DFT results

Compound & Case & Theory & Remark & Result \\
\hline
adsorbed SiF on the Si-terminated (111) surface of C54-phase TiSi$_2$ at a preadsorbed Si coverage of 17.6 atoms nm⁻² & periodic surface cell of 1.36 square nanometres & rev-vdW-DF2 & the surface itself rearranges; the layer rearranges into a lower form than its reference; the layer has a lower arrangement that the search missed; the search may have missed a lower arrangement of the layer & shortest adsorbate-surface Si-Si bond length 2.34 angstrom; F-Si bond length of the adsorbed species 1.62 angstrom \\
Si-terminated hexagonal MoSi$_2$(10$\bar{1}$1) with adsorbed SiHF & - & rev-vdW-DF2 & - & shortest adsorbate-surface Si-Si bond length 2.44 angstrom; shortest Si–Mo bond length between adsorbate and surface 2.48 angstrom; F-Si bond length of the adsorbed species 1.62 angstrom; Si-H bond length of the adsorbed species 1.50 angstrom \\